Computed values

PrNiC2 (Amm2)
functional: PBEsol
lowest optical phonon at the zone centre (negative if imaginary): 162.8 cm⁻¹

orthorhombic FeCoB2 (Imm2), constrained to the FeRuB2 lattice
functional: MACE-MPA-0 (machine-learned potential)
lowest optical phonon at the zone centre (negative if imaginary): 174.4 cm⁻¹

trigonal K2InScS4 (P-3m1)
functional: PBEsol
lowest optical phonon at the zone centre (negative if imaginary): 49.85 cm⁻¹
mean electronic relative permittivity: 5.701
long-wavelength refractive index (mean over directions): 2.388
birefringence (extraordinary less ordinary index): -0.375

CaO2 (Cmcm), +3% biaxial strain in the (001) plane
functional: PBEsol
lowest optical phonon at the zone centre (negative if imaginary): 57.24 cm⁻¹